With r2SCAN, we obtain for Zr6AgZn in No. 200 a DOS near EF (about ±0.4 eV) of 0.993 states/eV per atom.
Calculations on Sc2NO in No. 166 with HSE06 yield a DOS near EF (about ±0.4 eV) of 0.213 states/eV per atom.
Calculations on pyrite IrO2 with LDA yield a DOS near EF (about ±0.4 eV) of 0.599 states/eV per atom.
With r2SCAN+SOC, we obtain for a Zr dopant on a Ba site (site 1 of 2) in Ba2PtCu in No. 160 (1 out of 14) a DOS near EF (about ±0.4 eV) of 0.735 states/eV per atom.
Calculations on a Mn dopant on a Ti site in Heusler TiCu2Al (1 out of 8) with PBEsol yield a DOS near EF (about ±0.4 eV) of 0.425 states/eV per atom, a spin polarisation near the Fermi level of 8.67 %, a total magnetic moment per cell of 4.459 μB and a maximum spin magnetic moment on a single atom of 3.542 μB.
Calculations on Ca3YAu4 in No. 229 with WC yield a DOS near EF (about ±0.4 eV) of 0.637 states/eV per atom.
With r2SCAN, we obtain for SrCa3Ag8 in No. 5 a DOS near EF (about ±0.4 eV) of 0.377 states/eV per atom and an energy relative to the composition-weighted average of CaAg2 and SrAg2 in their Imma forms of 4.361 meV atom⁻¹.
Calculations on Te substituting for P (4-fold site) in Y2Ir4CuP3 in P-4m2 (1 in 12) with r2SCAN-L (remark: doubtful: the average over energy may be far from the value at the Fermi level itself, and can even change the other way) yield a DOS near EF (about ±0.4 eV) of 0.372 states/eV per atom.
With r2SCAN, we obtain for a Pd dopant on a Co site in Ru6CoAg in No. 123 (1 out of 4) a DOS near EF (about ±0.4 eV) of 1.261 states/eV per atom.
Calculations on Ru7Ir5 in No. 156 with r2SCAN-L yield a DOS near EF (about ±0.4 eV) of 0.902 states/eV per atom.
With LDA, we obtain for a neutral native In interstitial in Ca5InGa2 in No. 69 (periodic cell with 32 atoms) a DOS near EF (about ±0.4 eV) of 0.759 states/eV per atom.
With MS-B86bl, we obtain for a neutral missing Ir atom (site 1 of 2) in Ti6Ir7Al16 in No. 225 (periodic cell with 29 atoms) a DOS near EF (about ±0.4 eV) of 0.458 states/eV per atom.